Crystal; System; Theory; Remark; Result
pristine GaN (10-10) facet; O atom (bonded to O, and to Ga of the surface) of intact adsorbed O3, surface coverage 1.01 nm⁻²; r²SCAN+rVV10; at best metastable, as a reacted form is lower; "bond length d(O-O) 1.42 angstrom; distance from adsorbate O to the bonded surface Ga atom 1.85 angstrom; z coordinate relative to the highest non-hydrogen atom of the slab without adsorbate 1.8 angstrom"
baddeleyite (ZrO2); Ti(Zr)-O(i) complex, q = +1, point group C1; HSE06 at r²SCAN's lattice; -; oxygen–oxygen bond distance in the defect centre 1.331 angstrom
pristine hexagonal La2O3(0001); "surface O atom (bonded to O and 4 La; 2.1 Å below the adsorbate-free surface's top heavy atom) beside reacted SF6 (split into F4S (on La) and 2 × F (on La)), surface coverage 0.83 nm⁻²"; r²SCAN+rVV10; other products may be lower; "bond length d(O-O) 1.48 angstrom; min. O-La bond distance 2.64 angstrom; distance from O to its farthest bonded La neighbor 2.87 angstrom"
α-cristobalite SiO2(101) surface with 4.9 single silanol groups per nm²; "O atom (in H3O2Si; bonded to O and Si) of the adsorbed product of the step O-SiH3* + H2O2 → O-SiH2(OOH)* + H2 (earlier: SiH3(NiPr2) binds at O-H and loses NiPr2 as HNiPr2), surface coverage 0.61 nm⁻²"; r²SCAN+rVV10; the product may have lower forms; "bond length d(O-O) 1.47 angstrom; internuclear distance of the oxygen-silicon bond 1.66 angstrom; z coordinate relative to the highest non-hydrogen atom of the slab without adsorbate 2.1 angstrom"